Calculated properties

| Formula | Symmetry | Case | Functional | Remark | Top optical phonon [cm⁻¹] |
|---|---|---|---|---|---|
| Ag2CuAl2 | R3m | - | PET-OMat-S (machine-learned potential) | without LO-TO splitting | 347 |
| GaBP2 | No. 156 | +1.6% (0001) biaxial strain, out-of-plane dimension fixed | DFT-PBEsol | without LO-TO splitting | 697 |